| Crystal | Space group | Case | Theory | Remark | Result |
|---|---|---|---|---|---|
| clean (110)-oriented InAs surface | - | neutral Cd atom on In's site, 1.57 nm² simulation cell | r²SCAN+rVV10 | this method missed its lab check | segregation energy from the sixth atomic layer to the top atomic layer (negative if favourable) -0.20 eV; segregation energy from the sixth atomic layer to the second atomic layer (negative if favourable) 0.01 eV; segregation energy from the sixth atomic layer to the third atomic layer (negative if favourable) -0.01 eV; segregation energy from the sixth atomic layer to the fourth atomic layer (negative if favourable) -0.01 eV |
| OH-terminated amorphous InGaZnO4 (6.9 OH nm⁻²) | - | Br atom (in Br2HOSn; bonded to Sn; one of 2 alike) of the adsorbed product of the step O-SnBr3* + H2O → O-SnBr2(OH)* + HBr (earlier: SnBr4 binds at O-H and loses Br as HBr), coverage = 0.86/nm2 | PBEsol ΔSCF on r²SCAN+rVV10 geometries | not checked against measurements; one small patch, and a learned potential made the glass; the surface is metastable, as it has a lower form; the product may have lower forms | core-level Br 3d5/2 binding-energy shift (relative to Br bonded to Sn in gaseous SnBr4) -2.47 eV |
| the reaction Ni(CH2CHCH2)(Cp)* → Ni(CH2CHCH2)* + (Cp)* on Al/Ni-terminated NiAl(110) precovered with 3.0 (Cp) per nm² | - | 1.64 nm² cell | RPBE//rev-vdW-DF2 | the barrier may be too high, as the path starts above the reactants' lowest state; DFT didn't follow the whole path | energy of the transition state relative to the gas-phase reactant 3.53 eV |
| adsorbed HI reacting with adsorbed O to give adsorbed OH plus adsorbed I on the tetragonal MoSi2(110) surface terminated by both Mo and Si | - | - | RPBE//rev-vdW-DF2 | - | activation barrier from the separately adsorbed reactants 0.05 eV |
| non-crystalline Ga-Zn oxide of metal composition Ga:Zn = 5:1 | - | O atom (neighbours Ga at 1.87 Å (which has 4 O), Ga at 1.92 Å (4 O), Ga at 1.92 Å (4 O); 2.08 Å from the defect) at an O vacancy (charge +2; the missing O was bonded to 4 Ga; nearest metals Ga at 2.0 Å, Ga at 2.1 Å, Ga at 2.3 Å, Ga at 2.4 Å and Ga at 3.6 Å) | HSE06 ΔSCF on r²SCAN geometries | not checked against measurements; a learned potential made the glass; without the cell's charged background, about 0.2 eV higher per unit of positive charge | core-level O 1s binding-energy shift (relative to its element's mean in the defect-free film) 0.86 eV |
| gas-phase protonolysis MoOF4 + (CH3)3CNH2 → MoO((CH3)3CNH)F3 + HF | - | - | transition-state theory with Eckart tunneling on ωB97M-V//ωB97X-D3(BJ) | this method missed its lab check on rates | log10 of the rate constant in cm³ molecule⁻¹ s⁻¹ (100 °C, high-pressure limit) -18.5; log10 of the rate constant in cm³ molecule⁻¹ s⁻¹ (200 °C, high-pressure limit) -17.8; log10 of the rate constant in cm³ molecule⁻¹ s⁻¹ (300 °C, high-pressure limit) -17.3; log10 of the rate constant in cm³ molecule⁻¹ s⁻¹ (400 °C, high-pressure limit) -16.9 |
| Cu(dmap)2 adsorbed on Al/Cu-terminated η2-CuAl(001) (axes b < c < a) | - | dmap: 1-dimethylamino-2-propoxide | RPBE//rev-vdW-DF2 | the same calculation in rev-vdW-DF2 missed its lab check on binding energies | harmonic free energy of adsorption at 10 Pa (200 °C) -1.13 eV; harmonic free energy of adsorption at 10 Pa (300 °C) -0.82 eV; harmonic free energy of adsorption at 10 Pa (400 °C) -0.50 eV |
| cubic tungsten mononitride (WN) | #221 | chromium replacing tungsten (CrW), element-rich limits at μ_i = μ_i(pure element) or where a vacancy formation energy reaches zero, other compounds neglected | DFT-r2SCAN | not checked against measurements | solution energy (W-rich, Cr from bulk Cr) 0.50 eV; solution energy (N-rich, Cr from bulk Cr) -0.46 eV |
| 4H-carborundum | - | sulfur–sulfur complex (SC–SC), 4H polytype, charge +1, spin 1/2, on the hexagonal site of C and the quasi-cubic site of C, about Cs symmetry, nucleus: Si with 3 C at 1.84 to 1.86 Å and 1 S at 2.29 Å, with the most spin | r²SCAN on HSE06 geometries | - | net spin on the atom (in its Voronoi cell) 0.251 electrons |
| Zn2SnO4 (P4122) with Ti replacing 6.25% of the Zn atoms, i.e. 1.5×10²¹ Ti atoms per cm³ | - | dopants neutral and periodically repeated, 6-fold coordinated by O, cell held at the undoped r2SCAN lattice, Wyckoff site symmetry 2 | DFT-r2SCAN | not checked against measurements | mean nearest-neighbor distance of Ti 2.063 Å; shortest nearest-neighbor distance of Ti 2.022 Å; longest nearest-neighbor distance of Ti 2.142 Å; displacement of Ti from the lattice site 0.03 Å; magnetic moment per dopant 0.98 μB; mean nearest-neighbor distance of the replaced atom in the undoped host 2.123 Å |
| the reaction Hf(NH2)Br2* → HfBr2* + NH2* on Hf/N-terminated HfN(100) | - | - | harmonic transition-state theory on optB88-vdW//rev-vdW-DF2 | the same calculation in rev-vdW-DF2 missed its lab check on barriers | log10 of the forward rate constant in s⁻¹ (200 °C) 2.8; log10 of the forward rate constant in s⁻¹ (300 °C) 4.6; log10 of the forward rate constant in s⁻¹ (400 °C) 5.8; log10 of the backward rate constant in s⁻¹ (300 °C, per site at unit coverages) 9.1 |
| HfSiO4 | I41/amd | Si on Hf's site next to a vacancy of O, charge -2, C1 symmetry | RPBE at r²SCAN's lattice | - | mean distance from Si to 2 O neighbours (for the defect's Si) 1.953 Å |
| non-crystalline Ga2O3 | - | Ga atom (bonded to 5 O; 3.99 Å from the defect) at an O vacancy (charge 0; the missing O was bonded to 3 Ga; nearest metals Ga at 1.6 Å, Ga at 1.8 Å, Ga at 2.1 Å, Ga at 3.1 Å and Ga at 3.3 Å) | DFT-r2SCAN | not checked against measurements; a learned potential made the glass; with the core hole its sign may differ | initial-state Ga 1s binding-energy shift (relative to its element's mean in the defect-free film) 0.23 eV; initial-state Ga 1s binding-energy shift (relative to the same atom without the defect) -0.14 eV |
| non-crystalline Ga-Zn oxide of metal composition Ga:Zn = 2:1 | - | Zn atom (with a share of the trapped electrons; neighbours O at 1.96, 2.00 and 2.05 Å; nearest metal Ga at 2.49 Å; 1.58 Å from the defect) at an O vacancy (charge 0; the missing O was bonded to 2 Ga and 1 Zn; nearest metals Ga at 1.5 Å, Ga at 1.6 Å, Zn at 1.6 Å, Zn at 3.7 Å and Ga at 3.8 Å) | LAK on r²SCAN geometries | such values missed their lab check; a learned potential made the glass | quadrupole coupling C_Q of ⁶⁷Zn -7.2 MHz; field-gradient asymmetry η 0.31 |
| an extra C atom in amorphous Ta2N | - | mean over cells, without zero-point energy | PBEsol on rescaled r²SCAN geometries | not checked against measurements; a most stable site has a host atom moved to another place, and a lower one may have been missed; an unconverged hop may be higher; for H in metallic glasses such barriers are mostly above the measured ones; a learned potential made the glass | activation energy of diffusion 2.66 eV |
| Sn on Zn's site with added H near the interface of amorphous Al2O3 on ZnO(11-20) | - | 2.3 Å from interface 1 on the ZnO side | DFT-r2SCAN | one site in one model; this method missed its lab check | O-H bond length (charge state +3) 0.984 Å; harmonic O-H stretch wavenumber (charge state +3) 3380 cm-1; anharmonic O-H stretch wavenumber (charge state +3) 3101 cm-1; harmonic O-D stretch wavenumber (charge state +3) 2461 cm-1; anharmonic O-D stretch wavenumber (charge state +3) 2314 cm-1 |
| SiI2 adsorbate on Si-terminated Mo3Si(110) bearing 14.8 N atoms nm⁻² | - | periodic surface cell of 1.35 square nanometres | optB88-vdW//rev-vdW-DF2 | the same calculation in rev-vdW-DF2 missed its lab check on clean surfaces; the surface itself rearranges; the layer rearranges into a lower form than its reference; an adsorbed state may be short-lived; the layer has a lower arrangement that the search missed; may include a further rebuilding of the surface | change in adsorption energy from the clean surface (positive if weaker) 2.35 eV |
| glassy TiSi2O6 | - | reaction Ti-O + NH3 → Ti-NH2 + H-O of one molecule with one Ti-O bond, for one 1.82 Å Ti–O bond chosen for its low-energy transition state, attacked Ti coordinated by 4 O, leaving O by 2 Ti, Ti–O–Ti angle 131° | PBE0-D3(BJ) on r²SCAN+rVV10 geometries | a learned potential made the glass; a higher saddle may lie on the way | computed gap of the cell at Γ (at the transition state) 5.18 eV |
| amorphous indium gallium zinc oxide with an atomic ratio of In:Ga:Zn = 1:1:2 | - | Ga atom (bonded to 4 O; 3.51 Å from the defect) at an O vacancy (charge 0; the missing O was bonded to 2 Ga and 1 Zn; nearest metals Zn at 1.5 Å, Ga at 1.8 Å, Ga at 2.1 Å, Zn at 3.1 Å and Zn at 3.3 Å) | LAK on r²SCAN geometries | such values missed their lab check; a learned potential made the glass; includes a lasting rearrangement of the glass | quadrupole coupling C_Q of ⁷¹Ga -21.6 MHz |
| orthorhombic intermetallic CaAg2 | #74 | (001) surface orientation, in-plane transport direction orthogonal to [100], no grain boundaries, purely diffuse surface scattering | r²SCAN + a Boltzmann size-effect model | not checked against measurements; its bulk resistivity comes from a calculation that missed its lab check | square-wire resistivity at 295 K (5 nm wide) 39.5 μΩ cm; square-wire resistivity at 295 K (10 nm wide) 25.1 μΩ cm; square-wire resistivity at 295 K (20 nm wide) 17.6 μΩ cm |
| Ge dangling bond bonded to two O atoms and one Ge atom near the interface between GeO2 and Ge(001) in model 2 | - | 1.1 Å into the amorphous GeO2 from interface 1, total charge 0, reaction: Ge• + HCl → Ge-Cl + H | LC-ωPBE | one path at one site in one model; may include a change elsewhere in the stack; not checked against measurements | reaction energy from separated reactants to separated products 1.00 eV |
| amorphous indium gallium zinc oxide with an atomic ratio of In:Ga:Zn = 3:2:1 | - | O atom (bonded to 1 In and 2 Ga; 3.02 Å from the defect) at interstitial H (charge +1; as a hydroxyl; nearest metals Ga at 2.5 Å, In at 2.6 Å, In at 2.8 Å, In at 3.1 Å and In at 3.3 Å) | HSE06 on r²SCAN geometries | such values missed their lab check; a learned potential made the glass | quadrupole coupling C_Q of ¹⁷O 5.35 MHz |
| WF6 adsorbed on GaN(10-10) with one OH on each top Ga and one H on each top N | - | coverage 1.01 per nm², reacted: WOF6 (with O from the surface, on Ga) | RPBE-D3//r²SCAN+rVV10 | not checked against measurements; other products may be lower | reactive adsorption energy from the gas (negative if exothermic) -0.77 eV |
| bilayer of HfSSe (S-Hf-Se from the bottom) on GaSe midway between AbbA BaC and AbbA CbA stacking | - | stacking listed bottom to top, anions in uppercase, layers strained to a common in-plane lattice constant | rev-vdW-DF2 | not checked against measurements; sensitive to the choice of valence shells | energy relative to AbbA BaC stacking 6.80 meV per unit cell; interlayer spacing between the facing atomic planes 3.226 Å |